First-principles data

Ga2FeZr6 (P-62m, no. 189); r2SCAN; mean atoms-in-molecules (AIM) basin volume for Zr: 18.1 Å3; mean atoms-in-molecules (AIM) basin volume for Fe: 21.2 Å3; mean atoms-in-molecules (AIM) basin volume for Ga: 24.7 Å3
BiY6Se4 (Cmcm, no. 63); r2SCAN+rVV10; mean atoms-in-molecules (AIM) basin volume for Y: 18.5 Å3; mean atoms-in-molecules (AIM) basin volume for Bi: 44.9 Å3; mean atoms-in-molecules (AIM) basin volume for Se: 31.2 Å3